First-principles data

r2SCAN on HSE06 geometries run on cassiterite (tin(IV) oxide), Hg at the Sn position (Hg_Sn), charge -1, spin 1/2, about C2h symmetry, nucleus: Sn with 6 O at 1.97 to 2.08 Å, 3.22 Å from the atom with the most spin, mean of 2 alike (remark: the isotropic part lacks core polarization) finished: a_iso(¹¹⁹Sn) = 67.6 MHz, ¹¹⁹Sn dipolar hyperfine coupling T (A∥ = a_iso + 2T) = -0.73 MHz